1. MgCN₂ (space group R3̄m), point defect Li_{Mg}, under the most favorable growth conditions for the defect: r2SCAN with HSE06 band edges (remark: further charges may be stable) formation energy with Fermi level in mid gap 0.89 eV
2. AgGaSiSe₄ (space group I4̄), point defect Mg_{Ga}, under the most favorable growth conditions for the defect: r2SCAN+rVV10 with HSE06 band edges formation energy with Fermi level in mid gap -0.01 eV